DFT results

BiGaO4 (space group No. 65) / HSE12 / calculated band gap: 1.24 eV
BaNiSi(001) slab (space group No. 64), 7.5 Å film / BEEF-vdW / work function: 4.08 eV
orthorhombic copper metagermanate, Cu-site Zn (Zn_Cu), 1 in 6 / r2SCAN+rVV10 (remark: not the ground state) / maximum atom-resolved spin moment: 0.712 Bohr magnetons
CrGeTa (space group No. 189) / r2SCAN / elastic stiffness c33: 312.5 GPa / elastic stiffness c44: 151.8 GPa / ν_H: 0.289 / polycrystalline longitudinal elastic wave velocity v_l: 5.626 km/s / transverse wave speed c_T in a polycrystalline solid: 3.064 km/s / Θ_D (elastic): 418.0 K
CoNiSi4 (space group No. 59), neutral H interstitial (H_i), 24-atom cell, from the pure elements / PBEsol / E_f: 0.90 eV
Ca3PdZn8 (space group No. 12), Ca-site Na (Na_Ca) (16-fold site), 1 in 9 / r2SCAN+SOC (remark: doubtful: it includes the strain energy of another functional's geometry) / substitution energy: 0.75 eV
trimanganese silicide (space group No. 225), Mn-site Co (Co_Mn) (next to 4 Mn and 4 Si), 1 in 24 / PBEsol (remark: doubtful) / N(E) within ~0.4 eV of E_F: 0.901 states/eV per atom / spin polarization around the Fermi energy: 65.33 % / total spin moment m_s of the cell: 10.48 Bohr magnetons / maximum atom-resolved spin moment: 2.245 Bohr magnetons
CsNiC2N2Br (space group I4/mmm), neutral N vacancy, 28-atom cell, from the pure elements / BEEF-vdW / E_f: 4.69 eV
Hf2Mo3N6Zr(10-10) slab (space group No. 189), 8.8 Å film / PBEsol / work function: 4.07 eV
TaAs (space group I41md), Nb substituting for As, 1 in 18 / HSE06 / calculated energy gap between occupied and unoccupied states: 0.000 eV
Ca2CuIrN (space group No. 123), Ir-site Sb (Sb_Ir), 1 in 6 / r2SCAN+SOC (remark: doubtful: it includes the strain energy of another functional's geometry) / substitution energy: 1.65 eV
Na2PS4Tl (space group No. 121) / HSE06 / calculated widest gap in the density of states around E_F: 3.700 eV / calculated energy gap between occupied and unoccupied states: 3.700 eV